compound, system, functional, remark, result
Ru(0001) (clean surface), "reaction C2F3O2* → C2F3O* + O* at a full inhibitor layer of CF3COOH (bound by CF3COOH → C2O2F3* + ½ H2; 6.3 per nm²), 1.57 nm² supercell", transition-state theory on rev-vdW-DF2//r²SCAN+rVV10, r2SCAN+rVV10 missed its lab check on layers' densities and losses; the products may lie far above their lowest places; with estimated vibrations, log10 of the backward rate constant (s⁻¹) at 250 °C 9.2
Cu(111) (clean surface), "reaction Ru(EtCp)(dmpd) → Ru(dmpd)* + EtCp* (Ru(EtCp)(dmpd) = (2,4-dimethylpentadienyl)(ethylcyclopentadienyl)ruthenium) at a full inhibitor layer of 3-hexyne (bound by hexyne → C6H9* + ½ H2; 2.7 per nm²), at a gas pressure of 10 Pa, in a 1.48 nm² simulation cell", transition-state theory on r²SCAN+rVV10, "not checked against measurements; a surface atom is drawn up, over an unknown barrier; from a constrained structure, not a true saddle; the final products' energy is unknown; with estimated vibrations", "log10 of the net rate per site in s⁻¹ at 150 °C, ignoring competing reactions -36.7; log10 of the net rate per site in s⁻¹ at 250 °C, ignoring competing reactions -29.9; log10 of the net rate per site in s⁻¹ at 350 °C, ignoring competing reactions -25.3"
"aminated monoclinic HfO2(001), with 3.8 bridging NH2 and 3.8 bridging OH per nm²", "reaction [C6H6N]* + HfCl4 → Cl* + [C6H6N]HfCl3 at a full inhibitor layer of aniline (bound by aniline + NH2* → C6H6N* + NH3; 3.8 per nm²), 1.06 nm² cell, gas at 10 Pa", transition-state theory on HSE06-D3(BJ)//r²SCAN+rVV10, not checked against measurements; in the adsorbed product the ligand only bridges to the surface; no saddle was found; the products lie above the transition state; the slab has a lower form; with estimated vibrations, "log10 of the net rate per site in s⁻¹ at 150 °C, ignoring competing reactions -7.8; log10 of the net rate per site in s⁻¹ at 250 °C, ignoring competing reactions -5.9; log10 of the net rate per site in s⁻¹ at 350 °C, ignoring competing reactions -4.1"
amorphous SiO2 with 4.1 OH per nm², "reaction O-H* + HfCp(NMe2)3 → O-Hf(C5H5)(NMe2)2* + HNMe2 (HfCp(NMe2)3 = (cyclopentadienyl)tris(dimethylamido)hafnium) at a full inhibitor layer of (dimethylamino)dimethyl(octyl)silane (bound by SiMe2(nOct)(NMe2) + H* → SiC10H23* + C2H7N; 2.8 per nm²), less one molecule per cell,, 1.45 nm² cell, gas at 10 Pa", transition-state theory on optB88-vdW//r²SCAN+rVV10, not checked against measurements; an unconfirmed saddle; one patch of a glass that a learned potential made; the reference layer relaxed to a lower form; the slab has a lower form; with estimated vibrations, activation energy for reaction out of the adsorbed state from the Arrhenius equation at 250 °C 1.11 eV; decadic logarithm of the rate coefficient in s⁻¹ for reaction out of the adsorbed state at 250 °C -1.4; log10 of the backward rate constant (s⁻¹) at 250 °C 6.3; log10 of the reactive sticking coefficient at 250 °C -9.9
bare TiN(100) slab, "reaction [C4H9S]* + Si2Cl6 → Cl* + [C4H9S]Si(SiCl3)Cl2 at a full inhibitor layer of butanethiol (bound by BuSH → C4H9S* + ½ H2; 5.6 per nm²), less one molecule per cell,, 1.78 nm² supercell", rev-vdW-DF2//r²SCAN+rVV10, not checked against measurements; other bonds change too; the reference layer relaxed to a lower form, "reaction energy with the products still adsorbed, referenced to the separated reactants 0.27 eV; overall energy change of reaction from isolated reactants to isolated products 0.76 eV"
W(110) (clean surface), "reaction [C4H9S]* + Hf(MeCp)2Me2 → Me* + [C4H9S]Hf(MeCp)2Me (Hf(MeCp)2Me2 = dimethylbis(methylcyclopentadienyl)hafnium) at a full inhibitor layer of butanethiol (bound by BuSH → C4H9S* + ½ H2; 6.1 per nm²), less one molecule per cell,, at a gas pressure of 10 Pa, in a 1.48 nm² simulation cell", transition-state theory on r²SCAN+rVV10, "not checked against measurements; from a constrained structure, not a true saddle; the final products' energy is unknown; the reference layer relaxed to a lower form; with estimated vibrations", "log10 of the net rate per site in s⁻¹ at 150 °C, ignoring competing reactions -59.8; log10 of the net rate per site in s⁻¹ at 250 °C, ignoring competing reactions -49.0; log10 of the net rate per site in s⁻¹ at 350 °C, ignoring competing reactions -41.6"
"Si(100)-(2×1), with one H on each dimer atom, carrying the product of Si-H* + Ru(EtCp)(dmpd) → Si-Ru(EtCp)* + Hdmpd", "H2 adsorbed, 1.18 nm² cell", transition-state theory on r²SCAN+rVV10, not checked against measurements; the reference surface relaxed to a lower form, "molecular desorption activation energy from the local Arrhenius slope at 250 °C 0.16 eV; lg(A/s⁻¹) for desorption of the undissociated molecule, T = 250 °C 11.8; log10 of the molecular desorption rate constant in s⁻¹ at 150 °C 9.8; log10 of the molecular desorption rate constant in s⁻¹ at 250 °C 10.2; log10 of the molecular desorption rate constant in s⁻¹ at 350 °C 10.5; log10 of the molecular desorption rate constant in s⁻¹ at 450 °C 10.6"